DFT results

DFT (r2SCAN) predicts that Ag3RuO4 [P4122] has an average Bader volume of Ag of 17.7 Å^3, an average Bader volume of Ru of 9.9 Å^3 and an average Bader volume of O of 11.0 Å^3.